Computed values

compound  space group  system  method  remark  result
orthorhombic ordered W0.25Mo0.75Se2  Pmm2  neutral Mo on the Se site (site 4 of 4), calculated in a cell of 24 atoms  rev-vdW-DF2  -  calculated gap between filled and empty levels 0.000 eV
trigonal ordered WSe1.25Te0.75  P3m1  -  PBE+D3(BJ)  -  calculated gap between filled and empty levels 0.177 eV
tetragonal LaZnSbO  P4/nmm  -  LDA  -  calculated gap between filled and empty levels 0.000 eV
rhombohedral ordered Cd0.5Hg0.5Se0.25Te0.75  R3m  neutral Te on the Hg site (next to 3 Se and 1 Te), calculated in a cell of 32 atoms  r²SCAN  -  calculated gap between filled and empty levels 0.159 eV
monoclinic Al2NP  Cm  -2.25% biaxial strain in the (10-10) plane, indexed on the ordered cell  HSE  -  calculated gap between filled and empty levels 0.072 eV
Hf2SSe3  P3m1  under -2% of biaxial strain in the (0001) plane  MS2  -  calculated gap between filled and empty levels 0.098 eV
β-silicon nitride  P6_3/m  S replacing N (site 2 of 2), 1/16 substitution  PBE0@PBE  -  calculated gap between filled and empty levels 2.381 eV; net spin moment of the cell 1 μB; largest spin moment on one atom 0.131 μB
rock-salt CdS  Fm-3m  neutral S vacancy, 32-atom cell  BLYP  -  calculated gap between filled and empty levels 0.000 eV
trigonal TiSnS3Se  P3m1  neutral S on the Sn site, calculated in a cell of 24 atoms  PBE+D3(BJ)  -  calculated gap between filled and empty levels 0.000 eV
GeBiSbTe4  R3m  neutral Te vacancy (next to 3 Ge and 3 Sb), 28-atom cell  HSE06@PBE  doubtful: the step to a band edge, which was taken from another method's bands, may not hold here  calculated gap between filled and empty levels 0.088 eV
hexagonal indium monotelluride  P6_3/mmc  As replacing Te, with 25% arsenic  PBE+D4  -  calculated gap between filled and empty levels 0.000 eV
orthorhombic ordered Ta0.5Nb0.5Sb  Imm2  W replacing Ta, with 20% tungsten  LDA (VWN)  -  calculated gap between filled and empty levels 0.000 eV
rhombohedral Ge13Si  R3m  -  GFN1-xTB (tight binding)  -  calculated gap between filled and empty levels 0.000 eV
Mo4S7Se  Cm  Cr substituting for Mo (site 1 of 4), 25% Cr  GFN1-xTB (tight binding)  doubtful: it relaxed to a cell whose proportions differ from the given one's by over 8%  calculated gap between filled and empty levels 0.058 eV
trigonal BiSbTe2  P3m1  -  HSE06@PBE  doubtful: the step to a band edge, which was taken from another method's bands, may not hold here  calculated gap between filled and empty levels 0.110 eV
WMoO6  Pc  Cl substituting for O (site 3 of 6), 8.33% Cl  GGA-PBE  doubtful: the moment doesn't fit the electron count, so bands are partly filled on this k-mesh  calculated gap between filled and empty levels 0.000 eV
monoclinic ordered Ge1.5Si1.5N4  C2  O replacing N (site 1 of 4), with 6.25% oxygen  HSE06@PBE  -  calculated gap between filled and empty levels 1.125 eV; largest spin moment on one atom 0.213 μB
rhombohedral GaAlNP  R3m  neutral vacancy on the Al sublattice, calculated in a cell of 28 atoms  GGA-PBE  -  calculated gap between filled and empty levels 0.000 eV
rhombohedral ordered LiTa0.5Nb0.5S3  R3  neutral Nb on the Li site (site 2 of 2), calculated in a cell of 30 atoms  HSEsol  -  calculated gap between filled and empty levels 0.000 eV
Sb2SeTe2  P1  neutral Te-on-Se antisite (3-fold site), 30-atom cell  LDA  -  calculated gap between filled and empty levels 0.121 eV
trigonal Sn2GeSeTe2  P3m1  As replacing Te (6-fold site), 1/8 substitution  GGA-PBEsol  -  calculated gap between filled and empty levels 0.000 eV
rhombohedral Si2CSn  R3m  neutral C on the Si site (next to 3 Si and 1 Sn), calculated in a cell of 28 atoms  LDA  -  calculated gap between filled and empty levels 0.000 eV
orthorhombic GeTi2VO8  Cmm2  neutral Ge on the Ti site (site 2 of 2), calculated in a cell of 24 atoms  mBJ  -  calculated gap between filled and empty levels 2.062 eV
monoclinic Ga3Al2NP4  Cm  -  WC  -  calculated gap between filled and empty levels 0.000 eV